Computed values

1. wurtzite GaN (P63mc), Sr on Ga's site, charge +1, spin 1, about Cs symmetry: hybrid DFT (HSE06) total gallium spin population -0.04 electrons, total nitrogen spin population 1.95 electrons, total strontium spin population 0.09 electrons
2. monoclinic Ga₂O₃, defect pair of an In atom occupying a Ga lattice site and a S atom occupying an O lattice site, q = +1, S = 1/2, O site (3 Ga neighbors, d_avg = 1.91 Å) and Ga site (6 O neighbors, d_avg = 2.00 Å), point group ~C1: r2SCAN on HSE06 geometries (remark: this charge is never the stable one) total gallium spin population 0.00 electrons, total indium spin population 0.04 electrons, total oxygen spin population 0.51 electrons, total sulfur spin population 0.46 electrons